Computed values

RPBE on r2SCAN geometries run on AlNi in #221, solute Hf atoms, chemical-potential range limited by precipitation of the pure elements or by vacancies forming spontaneously, without other compounds as competing phases (remark: the same calculation in r2SCAN missed its lab check; this route is in doubt) finished: Ni-rich equilibrium activation enthalpy of diffusion via V_Ni, with its most stable site as the zero of energy = 6.22 eV, activation energy for Al-vacancy-mediated diffusion at equilibrium under Ni-rich conditions, referenced to the most stable site = 2.28 eV, activation energy for Ni-vacancy-mediated diffusion at equilibrium under Al-rich conditions, referenced to the most stable site = 3.10 eV, Al-rich equilibrium activation enthalpy of diffusion via V_Al, with its most stable site as the zero of energy = 3.32 eV
ωB97M-V/C-PCM//B3LYP-D4 run on breaking of the Zr-O bond by aqueous F⁻ in zirconium silicate modeled as the cluster Zr(OH)3-OSi(OH)3, 3 additional explicit waters, etchant concentration 1 mol/L, via initial coordination of the entering group to the metal (remark: this method missed its lab check; includes the metal's uptake of water; the metal may hold too few waters; forms with a further bridge, which can be much lower, were left out) finished: ΔG of the product complex vs. separated reactants (25 °C) = -37.2 kJ/mol
HSE run on InGaZnO4 in P2/m, Li on Zn's site next to Sn on Ga's site, with its cations ordered, in its lowest form at each charge (remark: the supercell may bias an open shell's anisotropy; not checked against measurements) finished: formation energy change ΔE_form at the VBM for defect charge +1 and a -1.5% hydrostatic change in cell volume = 134 meV, formation energy change ΔE_form at the VBM for defect charge +1 and a +1.5% hydrostatic change in cell volume = -138 meV, formation enthalpy change of the defect in charge state +1 with -2% equibiaxial strain in the (001) plane, Fermi energy at the valence-band edge = 56 meV, formation enthalpy change of the defect in charge state +1 with +2% equibiaxial strain in the (001) plane, Fermi energy at the valence-band edge = -27 meV, formation energy change ΔE_form at the VBM for defect charge +1 (uniaxial stress ∥ [100], -1% strain) = 11 meV, formation energy change ΔE_form at the VBM for defect charge +1 (uniaxial stress ∥ [100], +1% strain) = -12 meV
r2SCAN + defect scattering theory run on Al3Cu2 in #164 (remark: not checked against measurements) finished: residual resistivity per at.% excess Cu in the dilute limit, with Cu_Al antisites at the 1an Al site = 4.61 μΩ cm, Δρ0 per at.% excess Al, Cu-vacancy-compensated, dilute limit = 6.63 μΩ cm
r2SCAN ΔSCF on r2SCAN+rVV10 geometries run on Ru(0001), with a quarter layer of O in hcp hollows (2×2), F atom (bonded to Mo; one of 3 alike) of intact adsorbed MoF6, coverage 0.99 per nm² (remark: not checked against measurements; partly dissociated, with a bond stretched by over 18%) finished: F 1s BE shift (after adding the work function of the surface without adsorbates, reference: F attached to Mo in MoF6 vapor) = -4.73 eV, F 1s CLS in the initial-state approximation, relative to F bonded to Mo in gas-phase MoF6, after addition of the adsorbate-free slab's work function = -1.94 eV, final-state contribution to the F 1s core-level shift relative to F bonded to Mo in gas-phase MoF6, with the work function of the adsorbate-free surface added = -2.79 eV
HSE06 ΔSCF on r2SCAN geometries run on c-Si, pair made of an interstitial chlorine atom and tellurium on a lattice site (Cl_i–Te_Si), charge +1, atom: Si with 3 Si at 2.33 to 2.37 Å and 1 Te at 2.54 Å, 2.5 Å from the defect (remark: such values missed their lab check; one k-point can split like atoms by about 0.3 eV; the frozen core may make Si's shifts 10 to 20% too large) finished: Si 2p binding energy shift with respect to the pristine bulk = 0.62 eV
RPBE run on Al substituting for Sc at the coincidence interface of Al3Sc(111) with Ti-terminated TiN(111), one antisite atom per 0.87 nm², matched at 1:4 surface cells, rotated by 0°, TiN strained by -3.4% and -3.4% (remark: not checked against measurements; an idealized interface, with no sites tried inside the TiN) finished: E_seg at the most stable segregation site, relative to a substitutional site in bulk Al3Sc (negative if bound) = -1.33 eV
BEEF-vdW on rev-vdW-DF2 geometries run on clean W(110), ordered monolayer of the amine C18H39N (R-NH2 → RNH2*, R = octadecyl) (remark: not checked against measurements; a small difference, which magnifies errors) finished: incremental reaction energy per added molecule (3.54 → 4.04 nm⁻², negative if exothermic) = -0.6 eV, incremental reaction energy per added molecule (4.04 → 4.72 nm⁻², negative if exothermic) = -3.6 eV
rev-vdW-DF2 run on reaction Ru(dmbd)(CO)* → Ru(CO)* + dmbd* on Al-terminated RuAl(100), dmbd: 2,3-dimethylbutadiene (remark: this method puts whole depositions too far uphill) finished: reaction energy E_rxn, non-interacting separate adsorbates = 0.87 eV
HSE06 ΔSCF on r2SCAN+rVV10 geometries run on amorphous HfO2 with 6.7 OH per nm², O atom (bonded to H and O, and to Hf of the surface; donating an H bond to O) of intact adsorbed H2O2, coverage 0.84 per nm² (remark: its lab check passed, but had no case like this; one small patch, and a learned potential made the glass; less sure, as electrons probably drifted into a level that the hole pulls down) finished: O 1s core-level binding energy (CLBE, from the surface's pre-adsorption vacuum level, aligned to one measured peak) = 538.33 eV, EB(O 1s) − EB(substrate O 1s) = 3.98 eV
r²SCAN run on amorphous In-Ga-Zn oxide (In:Ga:Zn = 3:1:1), In atom (bonded to 5 O and 1 H; to 6 O without the defect; 1.91 Å from the defect) at an O vacancy holding one H (charge +1; as H on metal; the missing O was bonded to 2 In and 1 Ga; nearest metals Ga at 1.6 Å, In at 2.2 Å, In at 2.6 Å, In at 3.2 Å and In at 3.6 Å) (remark: not checked against measurements; a learned potential made the glass; without the cell's charged background, about 0.2 eV higher per unit of positive charge; with the core hole its sign may differ) finished: In 1s BE shift (initial state only) vs. mean In BE of the defect-free film = -0.21 eV, initial-state In 1s core-level binding energy shift relative to the same atom in the defect-free structure = 0.34 eV
a collision-limit estimate on PBE0-D3(BJ) run on gas-phase reaction TeH(OEt) → TeH + OEt (remark: not checked against measurements; spin-orbit coupling is treated only roughly) finished: log10 of an upper bound on the high-pressure rate constant in s⁻¹ at 200 °C = -2.8, log10 of an upper bound on the high-pressure rate constant in s⁻¹ at 300 °C = 0.8, log10 of an upper bound on the high-pressure rate constant in s⁻¹ at 400 °C = 3.3
harmonic transition-state theory on optB88-vdW//rev-vdW-DF2 run on surface reaction CH3CH(CH3)NC(CH3)NC(CH3)CH3(ads) + O(ads) → CH3CH(CH3)NC(CH3)NC(CH2)CH3(ads) + OH(ads) on Cu(111) (remark: the same calculation in rev-vdW-DF2 missed its lab check on barriers) finished: log10 of the forward reaction rate per site in s⁻¹ at unit coverages and 200 °C = 13.0, log10 of the forward reaction rate per site in s⁻¹ at unit coverages and 300 °C = 13.1, log10 of the forward reaction rate per site in s⁻¹ at unit coverages and 400 °C = 13.1, log10 of the reverse rate coefficient in s⁻¹ per surface site at 300 °C, for unit coverages of the reacting species = 6.3
rev-vdW-DF2 run on Os_Mo defect in a free-standing 2H-MoTe2 monolayer finished: stable charge state at midgap Fermi level = 0.00 e
transition-state theory on PBEsol with r2SCAN+rVV10's prefactor run on isolated Cu adatom on Mo(110) with 25% Ir in the top layer (remark: not checked against measurements; the added element's arrangement is assumed) finished: jump rate per path along the easiest diffusion direction at 25 °C = 67000 s⁻¹, jump rate per path along the easiest diffusion direction at 100 °C = 2.2e+06 s⁻¹, jump rate per path along the easiest diffusion direction at 250 °C = 1.2e+08 s⁻¹, jump rate per path along the easiest diffusion direction at 400 °C = 1e+09 s⁻¹
GGA-PBEsol run on Zn at the coincidence interface of Ru(0001) with Ti-terminated TiN(111), one solute atom per 1.01 nm², matched at 16:13 surface cells, rotated by 13.9°, TiN strained by 0.3% and 0.3% (remark: the same calculation in r2SCAN missed its lab check; an idealized interface, with no sites tried inside the TiN; the conductor would break within itself first) finished: Rice-Wang ΔW_sep per solute, solute retained on the cleaved Ru surface (< 0 embrittling) = -0.70 eV
r2SCAN+rVV10 run on clean (111) surface of cubic bixbyite In2O3 following hydrogen adsorption to a coverage of 10.1 atoms/nm², surface unit cell of 1.78 nm² (remark: a rebuilt layer, which a real surface needn't reach; electrons probably enter the slab's conduction band, so it's sensitive to the cell and method) finished: initial-state mean Bader charge of the surface oxygen atoms that go on to bond 1 added H = -1.26 e, mean net atomic charge (Bader) after modification, surface O with 1 added H neighbors = -1.26 e, initial mean bond distance to back-bonded In neighbors, intact bonds, for surface O that takes up 1 added H = 2.180 Å, ⟨d(O–In)⟩ of the intact back bonds after modification for surface O bonded to 1 of the added H atoms = 2.248 Å
r²SCAN run on Cu_Ga with added H near the a-Al2O3/a-InGaZnO4 interface, 1.9 Å into the a-InGaZnO4 from interface 1 (remark: one site in one model; shallow levels aren't counted) finished: q(EF = E_VBM), a-InGaZnO4 = 1 e, q(EF = E_CBM), a-InGaZnO4 = 0.00 e
ωB97M-V//r2SCAN+rVV10 with a CCSD(T) cluster correction run on otherwise H-covered Si(001)-2×1, with its top layer of Ge, reaction SiH2* → Si* + H2(g) (elimination from an adsorbed fragment; the group's H leaves with one of its own H atoms) bridging neighbouring atoms of two dimers in one row (Ge and Ge), 2.36 nm² cell (remark: not checked against measurements) finished: activation barrier = 2.17 eV, backward barrier from the adsorbed products = 0.88 eV
r2SCAN on HSE06 geometries run on alpha-quartz O2Si, pair made of substitutional phosphorus on the silicon site and substitutional germanium on the silicon site (P_Si–Ge_Si), charge 0, spin 1/2, about C1 symmetry, nucleus: O with 1 Si at 1.61 Å and 1 Ge at 1.83 Å, 1.83 Å from the atom with the most spin (remark: this charge is never the stable one; the sign means little, as η is near 1) finished: ¹⁷O NQCC = -4.14 MHz
PBE0-D3(BJ)//ωB97X-D3(BJ) run on the gas-phase ion-pair formation e⁻ + GeCl3(NSi2H6) → GeCl2(NSi2H6)⁺ + Cl⁻ + e⁻ (remark: not checked against measurements) finished: 0 K thermochemical threshold energy = 7.88 eV
CCSD(T)//PBE0-D3(BJ) run on gas-phase reaction MoHCl3 → MoCl2 + HCl (remark: not checked against measurements) finished: reaction enthalpy at 298 K = 190.9 kJ/mol
HSE run on an O vacancy near the interface of SiO2 on Si0.75Ge0.25(001) strained to Si, 0.7 Å into the amorphous SiO2 from interface 2, at a site bonded to 2 Si (remark: one site in one model; one charge is only metastable; this method missed its lab check) finished: Et − Ev (+2/+1), Si0.75Ge0.25 = -0.24 eV, depth of the (+2/+1) level below the Si0.75Ge0.25 conduction band minimum = 1.16 eV, +2/+1 trap level above the valence band edge of amorphous SiO2 = 4.10 eV, Ec − E(+2/+1), amorphous SiO2 = 3.37 eV, Et − Ev (+2/0), Si0.75Ge0.25 = -0.99 eV, depth of the (+2/0) level below the Si0.75Ge0.25 conduction band minimum = 1.91 eV
PBE0-D3(BJ) run on gaseous MoO2HBr finished: electric dipole moment = 1.68 D, E(HOMO) = -9.42 eV, calculated HOMO/LUMO gap, ΔEH-L = 5.58 eV, E_ZPE = 37.7 kJ/mol, S°(298 K) = 326 J/(mol K), harmonic wavenumber of the most intense infrared absorption = 1035 cm^-1
r2SCAN+rVV10 run on amorphous Si3N4 with 4.3×10¹⁴ cm⁻² NH2 and 4.3×10¹⁴ cm⁻² NH, reaction [CHO2]* + MoCl5 → Cl* + [CHO2]MoCl4 at a full inhibitor layer of HCOOH (bound by HCOOH + NH2* → CHO2* + NH3; 4.3 per nm²), 1.16 nm² surface unit cell (remark: not checked against measurements; its edge-sharing tetrahedra may be unusually reactive; one patch of a glass that a learned potential made; the slab has a lower form) finished: ETS − E(separated reactants) = 1.15 eV, ETS − EIS, with the adsorbed state as initial state (IS) = 2.24 eV, reaction energy to the adsorbed products, relative to the separated reactants = -0.75 eV, reaction energy from the separated reactants to the separated products = 0.35 eV
TASK run on Si_3≡C• defect near the interface of SiO2 on the polar faces of 4H-SiC, 4H-SiC(000-1) C-face/SiO2, interface no. 2, 1.0 Å on the semiconductor side (remark: one site in one model; the same calculation in HSE06 failed its lab check) finished: disproportionation energy U_eff for 2 D^q → D^(q+1) + D^(q−1), q = 0 = 1.68 eV
RPBE//rev-vdW-DF2 run on the reaction CH2NH* → CH2* + NH* on Si-terminated CoSi2(111) (remark: not checked against measurements) finished: reaction energy E_rxn, non-interacting separate adsorbates = 0.26 eV
rev-vdW-DF2 with HSE06 band edges run on zincblende AlAs, substitutional hafnium on the aluminum site (Hf_Al), Δμi = 0 for all elements, relative to the elemental phases (remark: not checked against measurements) finished: E_form (EF at midgap) = 1.03 eV, most stable charge state with the Fermi level at midgap = 1 e
harmonic transition-state theory on RPBE//rev-vdW-DF2 run on H-transfer step from adsorbed Ir(CH2CHCHCH2) to the Ir(211) surface, Ir(CH2CHCHCH2)* → Ir(CH2CHCCH2)* + H* finished: base-10 logarithm of the forward reaction rate constant in s⁻¹ at 200 °C = 4.0, base-10 logarithm of the forward reaction rate constant in s⁻¹ at 300 °C = 5.5, base-10 logarithm of the forward reaction rate constant in s⁻¹ at 400 °C = 6.6, log10 of the reverse rate coefficient in s⁻¹ per surface site at 300 °C, for unit coverages of the reacting species = 7.3
r2SCAN-D4//ωB97X-D3(BJ) run on dissociative electron capture by Ge(OH)4 in the gas phase giving Ge(OH)3 + OH⁻ (remark: not checked against measurements) finished: 0 K thermochemical threshold energy = 2.63 eV
DD-PBE0 run on Cl on O's site in amorphous In-Zn oxide (In:Zn = 1:5), at an O site originally bonded to Zn at 1.98 Å, Zn at 2.01 Å, In at 2.16 Å, In at 2.23 Å (remark: a learned potential made the glass; not checked against measurements; one site in one model) finished: energy change on filling the oxygen vacancy from ½Cl2 (charge 0 before and +1 after, Fermi level at the conduction band edge, negative if favourable) = -2.06 eV, energy change on filling the oxygen vacancy from ½Cl2 (charge +2 before and +1 after, Fermi level at the conduction band edge, negative if favourable) = -2.79 eV
HSE run on wurtzite AlN in P63mc, Ge on Al's site, net spin 0 μB at charge +1 and 1 μB at charge 0 (remark: one charge is never the lowest (negative U); such values missed their lab check) finished: lattice relaxation energy in charge state +1, starting from the relaxed structure of charge state 0 = 1.54 eV, Huang–Rhys factor S for relaxation in charge state +1 from the geometry of charge state 0 = 30, accepting-mode phonon energy ħΩ for charge state +1, along the +1/0 configuration coordinate = 47 meV, accepting-mode phonon energy ħΩ for charge state 0, along the +1/0 configuration coordinate = 42 meV, photoluminescence linewidth at 0 K for recombination of a valence-band hole with the defect in charge state 0 = 0.68 eV